DFT results

formula, case, method, closest V-Cu separation at the solute atom [Å], net atomic charge of the V solute (Bader) [e], Hirshfeld magnetic moment of the V solute [μB], Voronoi volume of the V solute [Å^3]
V-doped Σ3 (112)[11̄0] symmetric tilt grain boundary of fcc Cu, "lowest-energy site, one solute atom per 0.63 nm²", DFT (r2SCAN), 2.50, 1.03, 2.27, 13.0